formula  system  method  remark  result
low-density a-InGaZnO4 model with ρ = 5.53 g·cm⁻³  O atom (bonded to 3 Ga at 1.80 to 1.95 Å), defect-free, quenched sample 7  r²SCAN with semicore states  such values missed their lab check; a learned potential made the glass  NQCC C_Q for ¹⁷O 4.71 MHz
amorphous InZnO_x (In/Zn = 1/1)  O atom (bonded to 3 In and 1 Zn at 1.95 to 2.28 Å), defect-free, quenched sample 2  DFT (r2SCAN)  such values missed their lab check; a learned potential made the glass  NQCC C_Q for ¹⁷O -2.04 MHz; electric-field-gradient (EFG) asymmetry η 0.89
amorphous indium gallium zinc oxide with an atomic ratio of In:Ga:Zn = 10:1:1  O atom (bonded to 2 In and 1 Zn; to 3 In without the defect; 3.55 Å from the defect) at interstitial H (charge -1; as a hydroxyl; nearest metals In at 2.4 Å, In at 2.5 Å, In at 2.6 Å, In at 2.7 Å and In at 2.9 Å)  HSE06 on r²SCAN geometries  such values missed their lab check; a learned potential made the glass; the structure isn't a minimum in HSE06; it may ionize in a larger cell; metals trap two of the electrons, and in HSE06 such forms are almost never as stable as charge +1; includes a lasting rearrangement of the glass  NQCC C_Q for ¹⁷O 5.17 MHz
amorphous In2O3 (a-In2O3)  O atom (bonded to 4 In; 3.48 Å from the defect) at an O vacancy holding one H (charge +1; as H on metal; the missing O was bonded to 4 In; nearest metals In at 2.0 Å, In at 2.1 Å, In at 2.4 Å, In at 2.4 Å and In at 3.7 Å)  HSE06 on r²SCAN geometries  such values missed their lab check; a learned potential made the glass  NQCC C_Q for ¹⁷O 3.25 MHz
amorphous In-Ga oxide (In:Ga = 1:2)  O atom (bonded to 1 In and 2 Ga; 2.90 Å from the defect) at interstitial H (charge +1; as a hydroxyl; nearest metals Ga at 2.5 Å, In at 2.6 Å, In at 2.6 Å, In at 2.9 Å and In at 2.9 Å)  LAK on r²SCAN geometries  such values missed their lab check; a learned potential made the glass; includes a lasting rearrangement of the glass  NQCC C_Q for ¹⁷O 4.73 MHz
amorphous indium gallium zinc oxide with an atomic ratio of In:Ga:Zn = 2:1:1  O atom (bonded to 4 In; 2.95 Å from the defect) at an O vacancy holding two H (charge +2; as one H on metal and a hydroxyl; the missing O was bonded to 1 In, 1 Ga and 1 Zn; nearest metals Ga at 1.8 Å, Zn at 2.1 Å, In at 2.1 Å, Ga at 3.0 Å and Zn at 3.6 Å)  DFT (r2SCAN)  such values missed their lab check; a learned potential made the glass; includes a lasting rearrangement of the glass  NQCC C_Q for ¹⁷O -2.65 MHz; electric-field-gradient (EFG) asymmetry η 0.60
amorphous indium gallium zinc oxide with an atomic ratio of In:Ga:Zn = 5:1:6  O atom (bonded to 4 In; 2.91 Å from the defect) at interstitial H (charge -1; as a hydroxyl; nearest metals Zn at 2.3 Å, In at 2.6 Å, In at 2.8 Å, Zn at 2.9 Å and In at 2.9 Å)  LAK on r²SCAN geometries  such values missed their lab check; a learned potential made the glass; it may ionize in a larger cell; metals trap two of the electrons, and in HSE06 such forms are almost never as stable as charge +1  NQCC C_Q for ¹⁷O -3.30 MHz
amorphous indium gallium zinc oxide with an atomic ratio of In:Ga:Zn = 1:1:4  O atom (of a hydroxyl; neighbours Ga at 1.92 Å (which has 4 O), Zn at 2.09 Å (4 O), Zn at 2.14 Å (4 O); H at 1.004 Å; 1.0 Å from the defect) at interstitial H (charge +1; as a hydroxyl; nearest metals Ga at 2.5 Å, Zn at 2.5 Å, Zn at 2.5 Å, Zn at 2.6 Å and Zn at 2.9 Å)  HSE06 on r²SCAN geometries  such values missed their lab check; a learned potential made the glass  NQCC C_Q for ¹⁷O -4.48 MHz; electric-field-gradient (EFG) asymmetry η 0.28